First-principles data

## the gas-phase dissociative ionization e⁻ + SiH3(NH2) → SiH3 + NH2⁺ + 2 e⁻
ωB97M-V//ωB97X-D3(BJ) results
remark: not checked against measurements
thermodynamic threshold (T = 0 K): 15.51 eV

## production of NH2⁻ plus GeCl(NH2)2 by dissociative attachment of a free electron to vapor-phase GeCl(NH2)3
CCSD(T)//ωB97X-D3(BJ) results
remark: not checked against measurements
thermodynamic threshold (T = 0 K): 3.06 eV

## gas-phase dissociative ionization e⁻ + iBu → Me2C=CH2 + H⁺ + 2 e⁻, parent molecule: isobutyl radical
PBE0-D3(BJ)//ωB97X-D3(BJ) results
remark: not checked against measurements
thermodynamic threshold (T = 0 K): 14.98 eV

## gas-phase reaction e + SiF2(SH) → SiF(SH) + F⁺ + 2e
r²SCAN-D4//ωB97X-D3(BJ) results
remark: not checked against measurements
thermodynamic threshold (T = 0 K): 22.39 eV

## the gas-phase dissociative electron attachment e⁻ + GeFBr → GeBr⁻ + F
r²SCAN-D4//ωB97X-D3(BJ) results
remark: not checked against measurements
thermodynamic threshold (T = 0 K): 3.91 eV

## the gas-phase dissociative electron attachment e⁻ + InMe(NH3) → In(NH3)⁻ (as loosely held pieces) + CH3
ωB97M-V//ωB97X-D3(BJ) results
remark: not checked against measurements
thermodynamic threshold (T = 0 K): 2.18 eV

## gas-phase dissociative ionization e⁻ + GaMe2Cl → GaMeCl⁺ + CH3 + 2 e⁻
B2GP-PLYP-D3(BJ)//ωB97X-D3(BJ) results
remark: not checked against measurements
thermodynamic threshold (T = 0 K): 10.09 eV

## gas-phase negative ion formation via e⁻ + AlH2 → AlH⁻ + H
CCSD(T)//ωB97X-D3(BJ) results
remark: not checked against measurements
thermodynamic threshold (T = 0 K): 1.82 eV

## the gas-phase dissociative ionization e⁻ + Pt(O2CH) → Pt + O2CH⁺ (rearranged) + 2 e⁻
B2GP-PLYP-D3(BJ)//ωB97X-D3(BJ) results
remark: not checked against measurements; a ground state's spin is unsure
thermodynamic threshold (T = 0 K): 10.49 eV

## electron-attachment-induced cleavage of vapor-phase MoOF into neutral MoO and the atomic fluorine anion
ωB97M-V//ωB97X-D3(BJ) results
remark: not checked against measurements
thermodynamic threshold (T = 0 K): 2.68 eV

## fragmentation of gaseous Sn(OH) into Sn⁻ and OH upon electron attachment
r²SCAN-D4//ωB97X-D3(BJ) results
remark: not checked against measurements
thermodynamic threshold (T = 0 K): 2.36 eV

## the gas-phase dissociative ionization e⁻ + ZnH(tBu) → Zn(tBu) + H⁺ + 2 e⁻
CCSD(T)//ωB97X-D3(BJ) results
remark: not checked against measurements
thermodynamic threshold (T = 0 K): 16.81 eV

## gas-phase dissociative electron attachment e⁻ + C4F10 → n-C4F9 + F⁻, parent molecule: decafluorobutane
PBE0-D3(BJ)//ωB97X-D3(BJ) results
remark: not checked against measurements
thermodynamic threshold (T = 0 K): 1.88 eV

## gas-phase dissociative ionization e⁻ + WF5(OiPr) → WF4(OiPr)⁺ + F + 2 e⁻
r²SCAN-D4//ωB97X-D3(BJ) results
remark: not checked against measurements
thermodynamic threshold (T = 0 K): 12.58 eV

## GeCl⁺ formation from gas-phase GeHCl (e⁻ + GeHCl → GeCl⁺ + H + 2e⁻)
B2GP-PLYP-D3(BJ)//ωB97X-D3(BJ) results
remark: not checked against measurements
thermodynamic threshold (T = 0 K): 10.04 eV

## gas-phase dissociative electron attachment e⁻ + acac → CH3C(O)CHCO + CH3⁻, parent molecule: the neutral radical of the acetylacetonato ligand
B2GP-PLYP-D3(BJ)//ωB97X-D3(BJ) results
remark: not checked against measurements
thermodynamic threshold (T = 0 K): 1.10 eV

## the gas-phase ion-pair formation e⁻ + CHBr3 → CHBr2⁺ + Br⁻ + e⁻
B2GP-PLYP-D3(BJ)//ωB97X-D3(BJ) results
remark: not checked against measurements
thermodynamic threshold (T = 0 K): 7.29 eV

## gas-phase ion-pair formation e⁻ + AlMe3(NCMe) → AlMe2(NCMe)⁺ + CH3⁻ + e⁻, NCMe: acetonitrile
CCSD(T)//ωB97X-D3(BJ) results
remark: not checked against measurements
thermodynamic threshold (T = 0 K): 8.19 eV

## the gas-phase dissociative ionization e⁻ + V(vinyl)Cl3 → V(vinyl)Cl2⁺ + Cl + 2 e⁻
r²SCAN-D4//ωB97X-D3(BJ) results
remark: not checked against measurements; a ground state's spin is unsure
thermodynamic threshold (T = 0 K): 11.51 eV

## gas-phase reaction e + TeBr3 → TeBr2 + Br⁺ + 2e
r²SCAN-D4//ωB97X-D3(BJ) results
remark: not checked against measurements
thermodynamic threshold (T = 0 K): 13.28 eV

## gas-phase reaction e + ZnF(OH) → Zn(OH) + F⁺ + 2e
ωB97M-V//ωB97X-D3(BJ) results
remark: not checked against measurements
thermodynamic threshold (T = 0 K): 22.68 eV

## the gas-phase dissociative ionization e⁻ + InMe(NMe3) → In(NMe3)⁺ + CH3 + 2 e⁻
CCSD(T)//ωB97X-D3(BJ) results
remark: not checked against measurements
thermodynamic threshold (T = 0 K): 7.03 eV

## gas-phase dissociative ionization e⁻ + ZrCl(OMe)3 → Zr(OMe)3⁺ + Cl + 2 e⁻
ωB97M-V//ωB97X-D3(BJ) results
remark: not checked against measurements
thermodynamic threshold (T = 0 K): 11.07 eV

## SiHClBr⁺ formation from gas-phase SiHCl2Br (e⁻ + SiHCl2Br → SiHClBr⁺ + Cl + 2e⁻)
PBE0-D3(BJ)//ωB97X-D3(BJ) results
remark: not checked against measurements
thermodynamic threshold (T = 0 K): 12.36 eV

## gas-phase dissociative electron attachment e⁻ + AlMe2(NMe3) → AlMe2⁻ + NMe3
PBE0-D3(BJ)//ωB97X-D3(BJ) results
remark: not checked against measurements
thermodynamic threshold (T = 0 K): 0.22 eV

## the gas-phase dissociative electron attachment e⁻ + BEt2Cl → BEt2⁻ + Cl
r²SCAN-D4//ωB97X-D3(BJ) results
remark: not checked against measurements
thermodynamic threshold (T = 0 K): 5.17 eV

## gas-phase dissociative ionization e⁻ + V(OMe)3 → V(OMe)2 + OCH3⁺ (rearranged) + 2 e⁻
PBE0-D3(BJ)//ωB97X-D3(BJ) results
remark: not checked against measurements
thermodynamic threshold (T = 0 K): 10.59 eV

## reaction CoH2F(g) + e⁻ → CoH2⁺(g, rearranged) + F⁻(g) + e⁻
r²SCAN-D4//ωB97X-D3(BJ) results
remark: not checked against measurements; a ground state's spin is unsure; a species has a lower, rearranged form
thermodynamic threshold (T = 0 K): 8.02 eV

## OsF2⁺ formation from gas-phase OsF3 (e⁻ + OsF3 → OsF2⁺ + F + 2e⁻)
B2GP-PLYP-D3(BJ)//ωB97X-D3(BJ) results
remark: not checked against measurements
thermodynamic threshold (T = 0 K): 13.68 eV

## gas-phase negative ion formation via e⁻ + IrO2F2 → IrO2F⁻ + F
r²SCAN-D4//ωB97X-D3(BJ) results
remark: not checked against measurements
thermodynamic threshold (T = 0 K): 0.01 eV

## gas-phase reaction e + PtOCl2 → PtOCl + Cl⁺ + 2e
CCSD(T)//ωB97X-D3(BJ) results
remark: not checked against measurements; a ground state's spin is unsure
thermodynamic threshold (T = 0 K): 14.87 eV

## the gas-phase dissociative ionization e⁻ + IrClBr3 → IrBr3⁺ + Cl + 2 e⁻
ωB97M-V//ωB97X-D3(BJ) results
remark: not checked against measurements; a ground state's spin is unsure
thermodynamic threshold (T = 0 K): 11.49 eV